{"compound": "tetragonal terbium orthothiophosphate(213) slab", "space_group": "I4_1/acd", "system": "S (out of PS) termination above 2 S (out of Tb2S2), S, 2 S, 2 Tb (out of Tb2S2), P (out of PS) and P3S3, from the bulk band edges", "method": "hybrid DFT (HSE06)", "remark": "4f levels left out", "electron affinity [eV]": 3.93}